- IrRh2 [#71]: r2SCAN average volume per atom 13.9 Å^3/atom
- MgAg6Al [#123]: r2SCAN average volume per atom 17.0 Å^3/atom
- PbHg4Te3Se2 [#12]: r2SCAN average volume per atom 27.5 Å^3/atom
- V4GaC2P [P-6m2]: OFR2 average volume per atom 11.3 Å^3/atom